Simulation summary

| Formula | System | Method | Remark | log10 of the probability of reaction per surface impingement from the gas at 300 °C |
|---|---|---|---|---|
| MoOCl4* dissociation into MoCl4* and O* on the Si-terminated (112) surface of tetragonal MoSi2 with 19.4 preadsorbed Mo atoms per nm² | lateral cell area: 1.24 nm² | harmonic transition-state theory on r2SCAN+rVV10//rev-vdW-DF2 | the same calculation in rev-vdW-DF2 missed its lab check on clean surfaces' barriers; the barrier may be far too high, as the path may not begin at the reactant's lowest pose; the surface itself rearranges; the layer rearranges into a lower form than its reference; only an estimate, as no saddle converged; may be too fast, as any rise to the separated fragments isn't counted | 0.0 |